Simulation summary

1. Ir(C2H4)2Cp adsorbed on Ir(211): detailed balance with unit sticking on RPBE//rev-vdW-DF2 (remark: the same calculation in rev-vdW-DF2 missed its lab check on binding energies; some starts fell apart, so it may be short-lived) base-10 logarithm of the desorption rate constant in s⁻¹ at 200 °C 10.0, base-10 logarithm of the desorption rate constant in s⁻¹ at 300 °C 11.8, base-10 logarithm of the desorption rate constant in s⁻¹ at 400 °C 13.0
2. reaction Ru(hfac)* + O* → Ru* + CF3C(O)2CHC(CF3)O* on Ru(0001), hfac: hexafluoroacetylacetonate: rev-vdW-DF2 (remark: the saddle is only one stage's, and another may be higher; a lower path, on which other bonds change too, may exist; the barrier may be far too high, as the path may not begin at the reactant's lowest pose; DFT didn't follow the whole path) stretched Ru-O bond length in the TS geometry (bond breaking) 3.17 Å, C-O bond length in the transition state (forming bond) 1.45 Å, abs(ν_imag) at the TS, rigid slab 45 cm-1, net adsorbate charge at the transition state from Bader analysis -1.58 e, zero-point vibrational energy correction to the forward reaction barrier 0.03 eV
3. a-SiO₂ terminated by OH at an areal density of 4.1 nm⁻², band of the Si-O stretch of OH bonded to Si (mixed with the bend of OH bonded to Si; one mode per cell) at the reacting site after the step O-H* + Si(nPr)Cl3 → O-Si(nPr)Cl2* + HCl, 1.5 nm² per periodic cell: PBEsol (remark: not checked against measurements; one small patch, and a learned potential made the glass; the product may have lower forms; rough, from few k-points) infrared band strength per cell, summed over the two in-plane axes 350 km/mol
4. bare Si(100) in the p(2×2) buckled-dimer reconstruction, surface Si atom (bonded to 3 Si, and to N of the adsorbate; 0.4 Å below the adsorbate-free surface's top heavy atom; one of 2 alike) beside intact adsorbed N2O, adsorbate coverage of 0.85 per nm²: PBEsol ΔSCF on r2SCAN+rVV10 geometries (remark: at best metastable, as a reacted form is lower) binding energy Eb of the silicon 2p3/2 level with respect to the vacuum level of the surface without adsorbates (calibrated to one measured line) 104.57 eV, Si 2p3/2 core-level shift with respect to the substrate line 0.23 eV
5. clean Cu(111) surface, reaction SiH3(NiPr2) → C6H16NSi* + H* (by C-H scission; SiH3(NiPr2) = (diisopropylamino)silane) at a full inhibitor layer of aniline (bound by aniline → C6H6N* + ½ H2; 5.4 per nm²), 1.48 nm² periodic slab, gas held at 10 Pa: transition-state theory on optB88-vdW//r2SCAN+rVV10 (remark: not checked against measurements; a surface atom is drawn up, over an unknown barrier; from a constrained structure, not a true saddle; the final products' energy is unknown; with estimated vibrations) log10 of the site-normalized net reaction rate in s⁻¹ at 150 °C, with competing channels neglected -31.8, log10 of the site-normalized net reaction rate in s⁻¹ at 250 °C, with competing channels neglected -26.0, log10 of the site-normalized net reaction rate in s⁻¹ at 350 °C, with competing channels neglected -22.0
6. beta-Ga₂O₃ (C2/m), complex of C at the O position and Be at the Ga position (CO–BeGa), charge +3, at a 6-fold site of Ga and a 4-fold site of O, C1 but nearly Cs symmetry, local vibrational mode: the 2nd highest of 3: r2SCAN (remark: its lab check passed, but had no case like this) harmonic wavenumber 1266 cm-1, harmonic wavenumber ν̃ with the defect's carbon-12 atom replaced by carbon-13 1240 cm-1
7. aqueous half-reaction [RuO2(H2O)4]²⁺ + 2 e⁻ ⇌ [Ru(OH)4(H2O)2]: ωB97M-V/SMD//B3LYP-D4 with 12 explicit outer waters (remark: the method's mean absolute error on like measurements is 0.19 V) standard reduction potential on the SHE scale 1.58 V
8. 4H-SiC, Ba at the Si position (BaSi), 2a site, CN = 4 (C), d_avg = 1.88 Å: DD-RSH-CAM d_min(Ba–C), q = -1 2.39 Å, off-centre displacement of the Ba atom at charge -1 0.15 Å, d_min(Ba–C), q = -2 2.41 Å, off-centre displacement of the Ba atom at charge -2 0.07 Å